First-principles data

With r2SCAN meta-GGA, we obtain for Cl at a Si site of the [001] Σ5 (210) symmetric tilt grain boundary in C1 (CaF2-type) NiSi2 (on a Si site at a distance of 1.3 Å from the grain boundary plane, 1 solute atom per 1.30 nm² of boundary) (remark: not checked against measurements; the solute relaxes over 1 Å off that site) an energy change on moving the solute from a substitutional site in bulk NiSi2 to the segregation site of -2.01 eV.